Calculated properties

At the rigid-ion Morse (force field) level, trigonal Al2SrGe2O8 (P-3) (remark: without LO-TO splitting) shows a highest phonon wavenumber at q = 0 (without LO–TO splitting) of 966 1/cm.
At the r²SCAN level, tetragonal PdPtCoV (I-4m2) (remark: doubtful) shows an electronic density of states near the Fermi level (within about 0.2 eV) of 0.556 states/eV per atom, a mean Fermi speed of 3.485 10⁵ m/s, a spin polarization near the Fermi level of -46.99 % and a largest single-site spin moment (m_max) of 1.762 μ_B.
According to SevenNet-0 (machine-learned potential), Y incorporated on the La sublattice (9-fold site) in orthorhombic Ga3NiLa4 (Pmm2) (1 in 16) has an energy of substitution of -0.05 eV.
At the SG4 level, orthorhombic Al2Ti(010) (Pmmn) (5.6 Å film) shows a work function Φ of 3.93 eV.
According to rev-vdW-DF2, a thin film exposing the (11-20) face of Zr3O (about 11 Å thick) has a work function Φ of 3.55 eV.
At the HSE06 level, cubic RuBa2NaO6(110) (Fm-3m) (11.6 Å film) (remark: doubtful: it includes the strain energy of another functional's geometry) shows a surface energy σ of 0.34 J/m2.
According to SCAN, Nb incorporated on the In sublattice in monoclinic indium tantalate (1 in 4) (remark: doubtful: it includes the strain energy of another functional's geometry) has an energy of substitution of -0.54 eV.
According to HSE06, a (100) film of Sc4GeS3 (about 8 Å thick, with In for the outermost Sc) has a work function Φ of 3.68 eV.
At the HSE06 level, cubic Ni3Ti5 (Im-3m) (remark: doubtful: the average over energy may be far from the value at the Fermi level itself, and can even change the other way) shows an electronic density of states near the Fermi level (within about 0.4 eV) of 1.090 states/eV per atom.
At the PBEsol level, Tl incorporated on the Cd sublattice (site 4 of 4) in monoclinic Zn4Cd4SSe7 (Pm) (1 in 8) shows an energy of substitution of 1.38 eV.
At the r²SCAN+rVV10 level, trigonal Co2RuMo3Si3(11-20) (P3m1) (3.9 Å film) shows a work function Φ of 4.49 eV.
At the r²SCAN+D3(BJ) level, a neutral Zr monovacancy in monoclinic ZrHfS4 (C2/c) (36-atom cell) (remark: doubtful: the moment doesn't fit the electron count, so bands are partly filled on this k-mesh) shows a total spin moment ms of the cell of 1.016 μ_B and a largest single-site spin moment (m_max) of 0.317 μ_B.
According to PBEsol, TiTa2V3C3 (P3m1) has a heat of formation of -0.55 eV atom⁻¹.
According to HSE06, monoclinic MnMgRbCl6(100) (C2) (9.8 Å film) has an electron affinity χ of 6.13 eV.
According to PET-OMat-S+D3(BJ) (machine-learned potential), Sb incorporated on the Mo sublattice in hexagonal Mo3CsS3 (P63/m) (1 in 12) has an energy of substitution of 3.48 eV.
At the PBEsol level, a neutral S monovacancy in tetragonal BaAl2S4 (barium thioaluminate) (P4/nbm) (28-atom cell, from the pure elements) shows a formation enthalpy of 3.55 eV.
At the PET-OMAD-S (machine-learned potential) level, a neutral Rh-on-Ga antisite in RhZn2Ga (P63/mmc) (32-atom cell, from the pure elements) shows a formation enthalpy of -0.11 eV.
According to PET-OMat-S (machine-learned potential), rhombohedral VScO3 (R3c) has a VRH shear modulus G of 65.27 GPa, a Young's modulus (Voigt–Reuss–Hill average) of 175.3 GPa, a highest Γ-point phonon frequency of the simulation cell of 644.5 1/cm, an enthalpy of mixing ΔH_mix from the R-3c end members V2O3 and Sc2O3 of 2.611 meV/atom, a Poisson's ratio (Voigt–Reuss–Hill average) of 0.343 and a longitudinal sound velocity vl (polycrystalline) of 8.026 km s⁻¹.
At the HSE12 level, a thin film exposing the (100) face of Sn3IrLa (about 10 Å thick (on the ordered crystal's own axes), with Al for the outermost Sn) shows an electronic density of states near the Fermi level (within about 0.2 eV) of 0.377 states/eV per atom.
At the BLYP level, hexagonal Ba6Zn6Ge3SnSi2 (P-62m) shows a theoretical bandgap energy of 0.00 eV.
At the AM05 level, tetragonal InNi2Mg (P4/mmm) shows an electronic density of states near the Fermi level (within about 0.4 eV) of 0.557 states/eV per atom.
According to r²SCAN, an atomically thin sheet of monoclinic In2Bi2Sb2Te9 (Cm) (1 layer) (remark: doubtful) has an E_vac − E_VBM of 5.22 eV.
According to PBEsol, monoclinic W12V13Ti2 (Cm) (far pair) (remark: doubtful) has an energy of the pair relative to the two isolated defects of -0.135 eV.
At the r²SCAN level, tetragonal SnAu2BaSb(100) (I-4m2) (4.7 Å film) shows an electronic density of states near the Fermi level (within about 0.2 eV) of 0.524 states/eV per atom.
At the PET-MAD-S 1.6+D3(BJ) (machine-learned potential) level, trigonal Sn3ZrS8 (P3m1) shows a second-order elastic constant C44 of 8.57 GPa and a Poisson's ratio (Voigt–Reuss–Hill average) of 0.261.
At the SOGGA level, tetragonal Pt2Th(001) (I4/mmm) (7.2 Å film) shows a work function Φ of 3.50 eV.
According to LDA, cubic AlCoIrHf (F-43m) has a total magnetic moment per atom of 0.16 μB per atom.
At the r²SCAN+rVV10 level, trigonal PbRaTeO6(11-20) (P312) (5.5 Å film) shows an E_vac − E_VBM of 7.13 eV.
At the HSE06 level, a neutral La monovacancy in tetragonal GaZn7La2 (P-4m2) (30-atom cell) shows an electronic density of states near the Fermi level (within about 0.4 eV) of 0.431 states/eV per atom.
At the rVV10 level, an atomically thin sheet of trigonal NiTa2S4 (P-3m1) (1 layer) shows an avg. NN distance rNN of 2.466 Å, a thickness between the outermost atoms of 9.121 Å and an a of 3.389 Å.
At the PBEsol level, a neutral O vacancy (site 1 of 6) in Zr3HfO8 (Pmm2) (24-atom cell, from the pure elements) (remark: doubtful) shows a formation enthalpy of 6.21 eV.
At the LDA level, neutral antisite Ir on the Si sublattice in tetragonal Ir2SrSi2 (I4/mmm) (45-atom cell) shows an electronic density of states near the Fermi level (within about 0.4 eV) of 0.367 states/eV per atom.